Calculated properties

Crystal  System  Theory  Remark  Result
SiI adsorbate on the silicon-terminated (10-12) face of NbSi2 already covered by 15.6 additional silicon atoms per square nanometer  simulation cell of 1.53 nm² in the surface plane  rev-vdW-DF2  the surface itself rearranges; an adsorbed state may be short-lived; the layer has a lower arrangement that the search missed; the layer is metastable  shortest Si(adsorbate)–Si(surface) bond length 2.46 Å; Si–I bond length in the adsorbate 2.50 Å
SiH3SiH2SiH2 on the Ni/Si-terminated (111) surface of NiSi at an initial PF3 coverage of 2.6 nm⁻²  simulation cell of 1.16 nm² in the surface plane  rev-vdW-DF2  -  shortest Si(adsorbate)–Si(surface) bond length 2.38 Å; longest Si–H bond in the adsorbed species 1.50 Å; length of the longest Si-Si bond within the adsorbed species 2.35 Å